Simulation summary

With DFT-r2SCAN, we obtain for RhTiRuO₆ (P-31c) a net magnetization of 0.00 μ_B/atom.
Calculations on CaLa₂YSe₄ (P2/m) with r2SCAN+rVV10 yield a Bader volume averaged over Ca sites of 13.5 Å^3, a Bader volume averaged over La sites of 23.7 Å^3, a Bader volume averaged over Y sites of 16.2 Å^3 and a Bader volume averaged over Se sites of 33.2 Å^3.
Calculations on Sr₂La₄As₃O₂ (I4/mmm) with r2SCAN+rVV10 yield an elastic modulus c11 of 122 GPa, an elastic modulus c12 of 54.8 GPa, an elastic modulus c13 of 35.5 GPa, an elastic modulus c33 of 126 GPa, an elastic modulus c44 of 31.9 GPa and an elastic modulus c66 of 38.2 GPa.
With DFT-r2SCAN, we obtain for FePt4 (R-3m) a logarithmic volume derivative of the magnetic moment of 0.69 and a B of 246 GPa.